PBE run on hexagonal Tl3Pb [P6_3/mmc, no. 194] finished: calculated band gap = 0.00 eV